Crystal & Space group & System & Functional & Remark & E$_{form}$ [eV] \\
\hline
Ga$_{4}$PAsSb$_{2}$ & Pmm2 & neutral As-on-Ga antisite (next to 2 P and 2 Sb), 32-atom supercell, elemental reference states & HSE06 & doubtful: it includes the strain energy of another functional's geometry & 1.7 \\
Ir$_{3}$B$_{2}$ & Fdd2 & neutral vacant B site, supercell of 30 atoms, under iridium-rich conditions & HSE06 & doubtful: it includes the strain energy of another functional's geometry & 1.9 \\
CaCuF$_{6}$ & R$\bar{3}$ & neutral vacant Cu site, 32-atom supercell, elemental reference states & HSE06 & doubtful: it includes the strain energy of another functional's geometry & 6.9 \\
LiSb3O8 & P21/c & neutral O interstitial, 48-atom cell, from the pure elements & GGA-PBEsol & doubtful: the cell isn't fully relaxed & 2.1 \\